First-principles data

compound & symmetry & method & interband ε2 (0.5 eV) & interband ε2 (0.75 eV) & interband ε2 (1 eV) & interband ε2 (1.25 eV) & interband ε2 (1.5 eV) & interband ε2 (2 eV) \\
\hline
Y$_2$PdAu & Amm2 & r2SCAN & 55 & 61 & 35 & 26 & 17 & 11 \\